- CoGa2 in Cmcm, No. 63, (010) surface plane, 12.6 Å thick layer: DFT-r2SCAN mean distance to the nearest neighbour 2.432 Å, distance between the film's outermost nuclei 11.26 Å, shortest distance between two atoms 2.314 Å
- Ta2NbRu2Cu in P4mm, No. 99, (110) surface plane, 6.4 Å thick layer: DFT-r2SCAN mean distance to the nearest neighbour 2.596 Å, distance between the film's outermost nuclei 4.680 Å, shortest distance between two atoms 2.519 Å
- Hf2NbGa, thin film exposing the (110) face, t ≈ 7 Å, outermost Ga atoms replaced with Zn: DFT-PBEsol mean distance to the nearest neighbour 2.835 Å, height between the outermost atoms 4.895 Å, distance from a replaced site to the nearest atom of the rest of the film 2.908 Å
- LaZnAl in Imm2, (100) surface, 4.6 Å film: DFT-r2SCAN mean distance to the nearest neighbour 2.830 Å, distance between the film's outermost nuclei 2.623 Å, shortest distance between two atoms 2.655 Å
- RuRhAl2 in Fm-3m, No. 225, (110) surface plane, 6.3 Å thick layer: DFT-r2SCAN mean distance to the nearest neighbour 2.551 Å, distance between the film's outermost nuclei 4.184 Å, shortest distance between two atoms 2.536 Å
- SnGeTe2 in Pmc21, sheet, 3 layers: r²SCAN+rVV10 mean distance to the nearest neighbour 2.801 Å, height between the outermost atoms 14.93 Å, mean spacing of the layers 5.998 Å
- LaGa3 in C2/m, No. 12, (001) surface plane, 20.8 Å thick layer: DFT-r2SCAN mean distance to the nearest neighbour 2.709 Å, distance between the film's outermost nuclei 19.79 Å, shortest distance between two atoms 2.476 Å
- Pb6S5 in C2/m, No. 12, (110) surface plane, 17.6 Å thick layer: DFT-PBEsol mean distance to the nearest neighbour 2.788 Å, distance between the film's outermost nuclei 16.27 Å, shortest distance between two atoms 2.652 Å
- Nb2WCrC2 in P4mm, No. 99, (110) surface plane, 11.1 Å thick layer: DFT-r2SCAN mean distance to the nearest neighbour 2.064 Å, distance between the film's outermost nuclei 9.253 Å, shortest distance between two atoms 1.921 Å
- β-niobium hemicarbide, (10-10) surface plane, 6.2 Å thick layer: DFT-r2SCAN mean distance to the nearest neighbour 2.095 Å, distance between the film's outermost nuclei 4.604 Å, shortest distance between two atoms 2.026 Å
- BaPd2Sb2, thin film exposing the (100) face, t ≈ 7 Å, outermost Pd atoms replaced with Pt: DFT-PBEsol mean distance to the nearest neighbour 2.784 Å, height between the outermost atoms 4.972 Å, distance from a replaced site to the nearest atom of the rest of the film 2.584 Å
- MgHgS2 in R-3m, No. 166, (11-20) surface plane, 5.9 Å thick layer: DFT-HSE06 mean distance to the nearest neighbour 2.360 Å, distance between the film's outermost nuclei 4.105 Å, shortest distance between two atoms 2.288 Å
- PtPdTeSe3 in Pc, No. 7, (010) surface plane, 12.0 Å thick layer: DFT-PBEsol mean distance to the nearest neighbour 2.454 Å, distance between the film's outermost nuclei 10.91 Å, shortest distance between two atoms 2.385 Å
- BeTl2GeTe4 in I-42m, No. 121, (001) surface plane, 13.1 Å thick layer: DFT-HSE06 mean distance to the nearest neighbour 2.737 Å, distance between the film's outermost nuclei 13.44 Å, shortest distance between two atoms 2.406 Å
- ZrFeRhGa in F-43m, No. 216, (110) surface plane, 4.3 Å thick layer: DFT-r2SCAN mean distance to the nearest neighbour 2.555 Å, distance between the film's outermost nuclei 2.422 Å, shortest distance between two atoms 2.545 Å
- CoNiCuAl3 in P4mm, No. 99, (110) surface plane, 4.1 Å thick layer: DFT-PBEsol mean distance to the nearest neighbour 2.449 Å, distance between the film's outermost nuclei 2.107 Å, shortest distance between two atoms 2.424 Å
- silver aluminum ditelluride (AgAlTe2) in Pmn2_1, No. 31, (010) surface plane, 8.8 Å thick layer: DFT-HSE06 mean distance to the nearest neighbour 2.605 Å, distance between the film's outermost nuclei 6.985 Å, shortest distance between two atoms 2.502 Å
- ScInZnSe3 in P2_1/m, No. 11, (010) surface plane, 5.8 Å thick layer: DFT-r2SCAN mean distance to the nearest neighbour 2.520 Å, distance between the film's outermost nuclei 4.511 Å, shortest distance between two atoms 2.319 Å
- half-Heusler HfRhAs in F-43m, No. 216, (110) surface plane, 8.5 Å thick layer: DFT-r2SCAN mean distance to the nearest neighbour 2.551 Å, distance between the film's outermost nuclei 6.532 Å, shortest distance between two atoms 2.501 Å
- dihafnium nitride (Hf2N) in Pnnm, No. 58, (010) surface plane, 10.9 Å thick layer: DFT-r2SCAN mean distance to the nearest neighbour 2.186 Å, distance between the film's outermost nuclei 9.771 Å, shortest distance between two atoms 2.077 Å
- ScIrO4 in P2_1/c, No. 14, (001) surface plane, 10.6 Å thick layer: DFT-r2SCAN mean distance to the nearest neighbour 1.940 Å, distance between the film's outermost nuclei 9.603 Å, shortest distance between two atoms 1.827 Å
- Mg3Y3CuZn2 in P-62m, No. 189, (10-10) surface plane, 19.2 Å thick layer: DFT-r2SCAN mean distance to the nearest neighbour 2.854 Å, distance between the film's outermost nuclei 17.86 Å, shortest distance between two atoms 2.712 Å
- TiSnS3Se in Imm2, (110) surface, 15.1 Å film: DFT-r2SCAN mean distance to the nearest neighbour 2.433 Å, distance between the film's outermost nuclei 13.69 Å, shortest distance between two atoms 2.273 Å
- LaRuSbO6 in P312, No. 149, (11-20) surface plane, 10.5 Å thick layer: DFT-HSE06 mean distance to the nearest neighbour 1.942 Å, distance between the film's outermost nuclei 9.679 Å, shortest distance between two atoms 1.714 Å
- vanadium digermanide (VGe2) in P6_222, No. 180, (11-20) surface plane, 8.7 Å thick layer: DFT-r2SCAN mean distance to the nearest neighbour 2.527 Å, distance between the film's outermost nuclei 7.382 Å, shortest distance between two atoms 2.489 Å
- vanadium aluminium carbide (V2AlC), thin film exposing the (11-20) face, thickness ≈ 7 Å, indices referred to the ordered cell, Si substituted for the outermost Al: DFT-PBEsol mean distance to the nearest neighbour 2.099 Å, height between the outermost atoms 5.832 Å, distance from a replaced site to the nearest atom of the rest of the film 2.480 Å
- CaSn2S3 in I4/mmm, No. 139, (110) surface plane, 5.7 Å thick layer: DFT-HSE06 mean distance to the nearest neighbour 2.611 Å, distance between the film's outermost nuclei 2.985 Å, shortest distance between two atoms 2.543 Å
- Y2SnTe4 in C2/m, No. 12, (001) surface plane, 6.8 Å thick layer: DFT-r2SCAN mean distance to the nearest neighbour 2.914 Å, distance between the film's outermost nuclei 6.067 Å, shortest distance between two atoms 2.804 Å
- Ta3Pd in Cmmm, No. 65, (100) surface plane, 3.4 Å thick layer: DFT-r2SCAN mean distance to the nearest neighbour 2.638 Å, distance between the film's outermost nuclei 2.192 Å, shortest distance between two atoms 2.529 Å
- Pd6NiAl2 in Fmmm, (001) surface, 12.0 Å film: DFT-r2SCAN mean distance to the nearest neighbour 2.527 Å, distance between the film's outermost nuclei 10.12 Å, shortest distance between two atoms 2.513 Å
- Au2AgZn in P4/mmm, No. 123, (110) surface plane, 10.4 Å thick layer: DFT-r2SCAN mean distance to the nearest neighbour 2.707 Å, distance between the film's outermost nuclei 8.876 Å, shortest distance between two atoms 2.625 Å
- Ti3W3Al2 in R32, (10-10) surface, 10.2 Å film: DFT-r2SCAN mean distance to the nearest neighbour 2.567 Å, distance between the film's outermost nuclei 8.882 Å, shortest distance between two atoms 2.476 Å